Calculations on S on O's site next to Zr on Si's site in alpha-quartz SiO2 in P3221 (charge +2, atom: Zr with 6 O at 1.89 to 2.49 Å and 1 S at 3.02 Å, part of the defect) with PBEsol ΔSCF on r2SCAN geometries (remark: such values missed their lab check, which had only other elements) yield a Zr 3d core-level binding energy shift relative to substitutional Zr on the Si site in charge state 0 of 2.70 eV. With ωB97M-V//r2SCAN+rVV10, we obtain for the ligand transfer F* + CCl4 → Cl* + CFCl3, which hands Cl to a top Al atom (originally bonded to 2 O and 2 F) on fluorinated α-Al2O3(0001), θ(F) = 10.2 nm⁻² (1.37 nm^2 surface supercell) (remark: r2SCAN+rVV10 missed its lab check on barriers; the starting site has a lower form) an activation energy E_a, referenced to the adsorbed state of 0.64 eV, a transition-state energy vs. reactants at infinite separation of 0.21 eV, an E_a,rev (from the adsorbed products) of 0.61 eV and an overall activation barrier including product desorption (maximum energy increase from any state to a subsequent one) of 0.64 eV. Calculations on an otherwise bare In2O3(111) slab in the bixbyite structure carrying 6.8 adsorbed HCl per nm² (1.78 nm^2 surface supercell) with r2SCAN+rVV10 (remark: a rebuilt layer, which a real surface needn't reach) yield a q_In from Bader analysis before modification, averaged over surface In that will bond to 1 added Cl of 1.89 e, a post-modification mean Bader charge of surface In bound to 1 added Cl of 1.95 e, a pre-modification average In–O back-bond distance (bonds that remain unbroken) at surface In sites that bind 1 added Cl of 2.149 Å and a mean interatomic distance along intact In–O back bonds in the modified surface, for surface In binding 1 added Cl of 2.182 Å. Calculations on iridium diffusion via vacancies in NTi2 in #136 (replacing titanium, with a titanium-site vacancy as its partner) with r²SCAN (remark: this method missed its lab check) yield a Q at fixed vacancy concentration of 1.74 eV. Calculations on B on Ga's site at the threading screw (c-type) dislocation in GaN in P63mc (Burgers vector [0001], line along [0001], lowest core structure found, one defect per 10.4 Å of line) with HSE06 on r2SCAN geometries (remark: not checked against measurements) yield a most stable charge state at the dislocation core with the Fermi level at mid-gap of 2 e, an equilibrium charge state q in the bulk for E_F = E_VBM + E_g/2 of 0.00 e, a charge transition level ε(+2/0) at the dislocation core, relative to the bulk VBM of 1.84 eV and a charge transition level ε(0/-2) at the dislocation core, relative to the bulk VBM of 2.78 eV. Calculations on a complex of zirconium substituting for aluminum and hafnium substituting for aluminum in AlN (charge +1, spin 1/2, about C1 symmetry, nucleus: Hf with 4 N at 2.03 to 2.08 Å, part of the defect, 3.05 Å from the atom with the most spin) with r2SCAN on HSE06 geometries yield a Voronoi spin population of the atom of 0.256 electrons. With HSE06 on r2SCAN+rVV10 geometries, we obtain for sphalerite-type Al0.75Sc0.25N in which compensating vacancies account for 2.08% of the cation positions and 2.08% of the N positions (zero stress, one Al35Sc12N47 special quasirandom structure (SQS)) (remark: not checked against measurements) an energy above the wurtzite phase of 131.3 meV per formula unit. With PW6B95-D3(BJ)//ωB97X-D3(BJ), we obtain for the bimolecular gas-phase abstraction step GeH3 + SiCl(CH3)3 → GeH3Cl + Si(CH3)3 (remark: the same calculation in ωB97M-V missed its lab check on activation energies) an activation enthalpy ΔH‡ at 298 K for the doublet pathway from isolated reactants of 99.3 kJ/mol. With PBEsol ΔSCF on r2SCAN+rVV10 geometries, we obtain for a C atom (in C2H6N; bonded to 3 H and N; one of 2 alike) of reacted HfCp(NMe2)3 (split into C9H17HfN2 (on Ge) and C2H6N (on Si)) on clean Si0.5Ge0.5(100)-p(2×2) with buckled dimers (coverage 0.82 × 10¹⁴ cm⁻²) (remark: not checked against measurements; one random arrangement of the alloy; other products may be lower) a ΔE_B(C 1s) relative to C bound to one N and 3 H in gaseous (C5H5)Hf[N(CH3)2]3 of -0.55 eV. Calculations on the recoil ejection of O from the surface of initially bare Ru(10-10), then modified (added O: 4.4 per nm²) (kick along the outward normal to the O atom, which has 3 O-Ru bonds to the surface and is outermost, 0.92 nm² cell at 0 K) with PBEsol on r2SCAN geometries (remark: the same calculation in r2SCAN missed its lab check on differences between elements' cohesive energies) yield a rigid dissociation energy for loss of neutral O (no atoms relaxed) of 6.67 eV. With rev-vdW-DF2, we obtain for SiH3(NiPr2) on clean Ti(0001) (coverage 0.84 per nm², reacted: split into SiC6H14N (on Ti) and 3 × H (on Ti), 3 Si-H bonds opened) (remark: the same calculation in r2SCAN+rVV10 missed its lab check; the program warned about an electronic state; other products may be lower) an E_ads for reactive adsorption from the gas phase (negative if exothermic) of -4.96 eV. Calculations on a complex of cobalt in an interstitial position and gallium on a lattice site in Si (charge 0, spin 1, about C3v symmetry, nucleus: Si with 3 Si at 2.35 to 2.36 Å, 1 Ga at 2.45 Å and 1 Co at 2.72 Å, 2.72 Å from the atom with the most spin, mean of 3 alike) with DD-PBE0 on HSE06 geometries (remark: the isotropic part lacks core polarization) yield an isotropic part of the ²⁹Si hyperfine tensor of -17.7 MHz and a ²⁹Si dipolar hyperfine coupling T (A∥ = a_iso + 2T) of -1.64 MHz.